Calculated properties

- ordered CsBa0.25Sr0.75AsO3 (P1): HSE06 HSE06 BTE lattice thermal conductivity κ_L in the best-conducting direction at 300 K 0.67 W/m·K
- GaCu3Y2O6 (C2/m): a learned potential, at 300 K with vibrations, on a structure that the potential relaxed and DFT didn't volume at 300 K from a machine-learned potential including vibrational effects 13.78 Å³/atom
- CrGa5Mn4Ag5Te15 (Cm), temperature: 300: Boltzmann equation in r²SCAN (remark: without scattering by electrons or spins) lattice thermal conductivity (κ_xx + κ_yy + κ_zz)/3 at 300 K (r2SCAN, BTE) 1.26 W/m·K, smallest eigenvalue of the κ_L tensor at 300 K (r2SCAN-BTE) 1.22 W/m·K, κ_ph anisotropy ratio (max/min, 300 K, r2SCAN-BTE) 1.06
- Ho3AsSeS (P6_3mc): r²SCAN+rVV10 bulk modulus 95 GPa